Simulation summary

According to SevenNet-0 (machine-learned potential), FePd$_6$Au$_5$ intermetallic in No. 65 has a shear modulus (VRH average) of 27.93 GPa, a Hill Young's modulus E$_H$ of 78.95 GPa, an isotropic Poisson ratio (VRH) of 0.413, a longitudinal wave velocity of the polycrystalline aggregate of 3.643 km s⁻¹, a S-wave velocity of the polycrystalline material of 1.401 km s⁻¹ and a Debye temperature from elastic constants of 186.5 K.